TiPbC₂ (P3m1) by LDA (remark: doubtful: it includes the strain energy of another functional's geometry) → heat of formation 0.7 eV/atom
TaV2C2 (R-3m) by LDA (remark: doubtful: it includes the strain energy of another functional's geometry) → heat of formation -0.6 eV/atom
BaCa₂GaO₄F (I4/mcm) by PBEsol → heat of formation -2.9 eV/atom
WTi₂Mo₂C₅ (R3m) by PET-OMAD-S (machine-learned potential) → heat of formation -0.4 eV/atom
Sc₂AgMg (Cmcm) by HSE06 (remark: doubtful: it includes the strain energy of another functional's geometry) → heat of formation -0.2 eV/atom
KF₂H (R3̄m) by SevenNet-0 (machine-learned potential) → heat of formation -2.3 eV/atom; vs expt.: KF2H (I4/mcm): formation enthalpy = -219.98 kcal/mol (298 K)
AgScSe₂ (P3m1) by LDA (remark: doubtful: it includes the strain energy of another functional's geometry) → heat of formation -1.0 eV/atom
Ti₂MoNi (P4/mmm) by RPA@r²SCAN → heat of formation -0.2 eV/atom
Nb₄Ni₃Rh (Pmmm) by r²SCAN+rVV10 → heat of formation -0.2 eV/atom
Ge₄SiC (P3m1) by r2SCAN → heat of formation 0.4 eV/atom
CrPdNi₆ (P4/mmm) by PET-OMat-S (machine-learned potential) → heat of formation 0.0 eV/atom
Hf₃TaSe₇Te (P3m1) by optB88-vdW (remark: doubtful: it includes the strain energy of another functional's geometry) → heat of formation -1.2 eV/atom